Simulation summary

formula, case, theory, remark, equilibrium trap charge state with E_F at E_v of a-Si₃N₄ [e], stable charge state with the Fermi level at the conduction band minimum of a-Si₃N₄ [e]
Si dangling bond (backed by two N and one O) with As in place of the Si near the interface of SiO2 on Si3N4, "within non-crystalline Si₃N₄, 0.7 Å from interface no. 2", HISS, one site in one model; shallow levels aren't counted, 0.00, -2